Computed values

* triclinic Ga₂NbO₅ (P1, no. 1): r2SCAN meta-GGA cell volume per atom 11.8 Å^3/atom
* orthorhombic ZnInTe (Imm2, no. 44): r²SCAN+rVV10 density ρ 6.10 g/cm^3, decomposition energy (negative if stable) 118 meV atom⁻¹, atomisation energy per atom 2.52 eV atom⁻¹, N(EF) 0.17 per eV per atom